First-principles data

When interstitial hydrogen in amorphous tin zinc oxide (Sn:Zn = 1:2) (Fermi level at the conduction band minimum, against ½H2) is calculated with DD-PBE0 (remark: a learned potential made the glass; the activation energy is too high, to judge by measurements on In-Ga-Zn oxides), the standard deviation across samples of the minimum formation energy plus long-range diffusion barrier, charge +1 is 0.15 eV.